With HSE06 ΔSCF, we obtain for an O atom (bonded to 1 P at 1.59 Å and 1 Si at 1.60 Å with an angle of 166°; bonded to the added P; 4.0 Å into the amorphous SiO2 from the interface) at a Si dangling bond (backed by three O) with P in place of the Si (charge 0; 4.3 Å into the amorphous SiO2 from the interface) in a stack of SiO2 on Si(110) (remark: atoms' shifts narrowly missed their lab check; one small model of the interface) an O 1s CLS vs. mean BE inside defect-free a-SiO2 of -0.23 eV. Calculations on a H_{i}-Ca_{Ga} pair in monoclinic Ga2O3 (lowest-energy configuration for each charge state) with r2SCAN (remark: not checked against measurements) yield an Ω_rel at q = 0 of 13.2 Å3, a biaxial strain coefficient of the formation energy, (001) plane, tensile strain positive, charge state q = 0 of -257 meV/% and a strain coefficient of the formation energy for uniaxial stress along [100], tension positive, charge state q = 0 of -81 meV/%.